According to DFT (r2SCAN), Al<sub>4</sub>As<sub>4</sub>CdS in R3m (300 K) has an ω at 50% κ<sub>ph</sub> accumulation of 76 cm⁻¹ and an ω at 90% κ<sub>ph</sub> accumulation of 130 cm⁻¹. According to PBEsol+U, EuLiPSe<sub>4</sub> in Ama2 has a k²_max (thickness-shear mode) of 12.3 %, a largest effective transverse piezoelectric coefficient of a clamped film of 0.76 C/m² and a largest energy harvesting figure of merit e<sub>31</sub>,f²/ε of 6.4 GPa.